{"compound": "YCoGa5", "space_group": "P4/mmm", "system": "neutral antisite Ga on the Y sublattice (Ga_Y), simulation box of 28 atoms", "method": "LDA", "mean density of states in a window of roughly ±0.4 eV centred on EF [states/eV per atom]": 0.401}
{"compound": "DyNiSb", "space_group": "F-43m", "method": "PBEsol", "remark": "doubtful", "mean density of states in a window of roughly ±0.4 eV centred on EF [states/eV per atom]": 2.009, "degree of spin polarisation around EF [%]": -90.80}
{"compound": "Eu4Se3S", "space_group": "Pm-3m", "method": "PW91", "remark": "doubtful", "mean density of states in a window of roughly ±0.4 eV centred on EF [states/eV per atom]": 0.820, "degree of spin polarisation around EF [%]": 80.97}
{"compound": "Be5Hf", "space_group": "P6/mmm", "system": "neutral Be-on-Hf antisite, 54-atom cell", "method": "PBEsol", "mean density of states in a window of roughly ±0.4 eV centred on EF [states/eV per atom]": 0.253}
{"compound": "SrCaRu2O6", "space_group": "I-42m", "method": "r²SCAN", "mean density of states in a window of roughly ±0.4 eV centred on EF [states/eV per atom]": 0.295, "degree of spin polarisation around EF [%]": -79.40, "highest spin magnetic moment among all atomic sites [μB]": 1.442}
{"compound": "InSb", "space_group": "Cmcm", "system": "Cd substituting for In (next to 6 Sb), 1 in 12", "method": "r2SCAN+SOC", "mean density of states in a window of roughly ±0.4 eV centred on EF [states/eV per atom]": 0.365}
{"compound": "WTaO4", "space_group": "P-42_1m", "system": "substitutional N impurity at the O site (N_O) (next to 2 Ta and 1 W), sublattice concentration 1/16", "method": "r²SCAN", "mean density of states in a window of roughly ±0.4 eV centred on EF [states/eV per atom]": 0.337}
{"compound": "Ta4NbC5", "space_group": "C2/m", "method": "r²SCAN", "mean density of states in a window of roughly ±0.4 eV centred on EF [states/eV per atom]": 0.317}
{"compound": "face-centered cubic Pt", "system": "neutral N interstitial (N_i), simulation box of 27 atoms", "method": "AM05", "mean density of states in a window of roughly ±0.4 eV centred on EF [states/eV per atom]": 1.343}
{"compound": "Sn2Ge3Si7", "space_group": "P3m1", "system": "neutral Ge vacancy (site 2 of 3), 36-atom cell", "method": "r²SCAN", "mean density of states in a window of roughly ±0.4 eV centred on EF [states/eV per atom]": 0.203}
{"compound": "Sc2Co2SnSi", "space_group": "Fmm2", "method": "PBE", "mean density of states in a window of roughly ±0.4 eV centred on EF [states/eV per atom]": 0.920, "degree of spin polarisation around EF [%]": 4.86, "highest spin magnetic moment among all atomic sites [μB]": 0.051}
{"compound": "Pd4Se3O", "space_group": "I-42m", "method": "PBEsol", "remark": "doubtful", "mean density of states in a window of roughly ±0.4 eV centred on EF [states/eV per atom]": 0.431}
{"compound": "Li5Zn", "space_group": "P-62m", "method": "WC", "mean density of states in a window of roughly ±0.4 eV centred on EF [states/eV per atom]": 0.409}
{"compound": "Cu6AlSn", "space_group": "Pmm2", "method": "PBEsol", "mean density of states in a window of roughly ±0.4 eV centred on EF [states/eV per atom]": 0.286}
{"compound": "Au5CuSn6", "space_group": "R-3", "system": "substitutional Zn impurity at the Au site (Zn_Au) (site 2 of 3), 10% Zn substitution", "method": "PBEsol", "mean density of states in a window of roughly ±0.4 eV centred on EF [states/eV per atom]": 0.354}
{"compound": "TaWS2Se2", "space_group": "P3m1", "system": "N substituting for S (next to 3 Ta), 1 in 8", "method": "LDA", "remark": "doubtful", "mean density of states in a window of roughly ±0.4 eV centred on EF [states/eV per atom]": 0.344}
{"compound": "NbW2SnS8", "space_group": "P-6m2", "method": "r2SCAN+rVV10", "mean density of states in a window of roughly ±0.4 eV centred on EF [states/eV per atom]": 0.220}
{"compound": "Ti2Mo2C3", "space_group": "R3m", "system": "neutral Mo-on-Ti antisite (site 2 of 2), 28-atom cell", "method": "PBEsol", "mean density of states in a window of roughly ±0.4 eV centred on EF [states/eV per atom]": 0.494}
{"compound": "SnGe", "space_group": "P3m1", "method": "PBEsol", "mean density of states in a window of roughly ±0.4 eV centred on EF [states/eV per atom]": 0.152}
{"compound": "rutile-type IrO2", "system": "substitutional Cl impurity at the O site (Cl_O), sublattice concentration 1/16", "method": "LDA", "mean density of states in a window of roughly ±0.4 eV centred on EF [states/eV per atom]": 0.479}
{"compound": "PdCoNi", "space_group": "P3m1", "method": "optB88-vdW", "mean density of states in a window of roughly ±0.4 eV centred on EF [states/eV per atom]": 1.227, "degree of spin polarisation around EF [%]": -64.73, "highest spin magnetic moment among all atomic sites [μB]": 1.774}
{"compound": "HfTa3C4", "space_group": "P-43m", "method": "PBEsol", "mean density of states in a window of roughly ±0.4 eV centred on EF [states/eV per atom]": 0.333, "GH [GPa]": 80.94, "Young's modulus (Voigt–Reuss–Hill average) [GPa]": 216.4, "largest normal-mode wavenumber at the simulation cell's Brillouin-zone center [cm^-1]": 757.0, "mixing energy relative to HfC and TaC in the F-43m structure [meV atom⁻¹]": -24.89}
{"compound": "CdSnTe3", "space_group": "R3m", "method": "WC", "mean density of states in a window of roughly ±0.4 eV centred on EF [states/eV per atom]": 0.577}
{"compound": "B4Ge", "space_group": "Cm", "method": "PBE", "mean density of states in a window of roughly ±0.4 eV centred on EF [states/eV per atom]": 0.100}
{"compound": "KCu4S3", "space_group": "P4/mmm", "system": "substitutional Se impurity at the S site (Se_S) (4-fold site), sublattice concentration 1/12", "method": "LDA", "mean density of states in a window of roughly ±0.4 eV centred on EF [states/eV per atom]": 0.503}
{"compound": "Re2MoO9", "space_group": "Cmmm", "method": "PBE", "mean density of states in a window of roughly ±0.4 eV centred on EF [states/eV per atom]": 0.300}
{"compound": "fluorite-type PtGa2", "space_group": "Fm-3m", "system": "neutral Pt interstitial, 24-atom cell", "method": "TPSS", "mean density of states in a window of roughly ±0.4 eV centred on EF [states/eV per atom]": 0.388}
{"compound": "WMoN2", "space_group": "P3m1", "system": "substitutional Ti impurity at the W site (Ti_W) (site 2 of 2), sublattice concentration 1/8", "method": "PBE+rVV10L", "mean density of states in a window of roughly ±0.4 eV centred on EF [states/eV per atom]": 0.423}
{"compound": "SnPb3CGe3", "space_group": "Amm2", "method": "PBE+D3(BJ)", "mean density of states in a window of roughly ±0.4 eV centred on EF [states/eV per atom]": 0.273}
{"compound": "fcc Ag", "method": "WC", "mean density of states in a window of roughly ±0.4 eV centred on EF [states/eV per atom]": 0.279}
{"compound": "Hf2SiGe", "space_group": "Pmmm", "method": "LAK", "mean density of states in a window of roughly ±0.4 eV centred on EF [states/eV per atom]": 0.405}
{"compound": "Sn3SiGe4", "space_group": "P3m1", "method": "PBE", "mean density of states in a window of roughly ±0.4 eV centred on EF [states/eV per atom]": 0.093}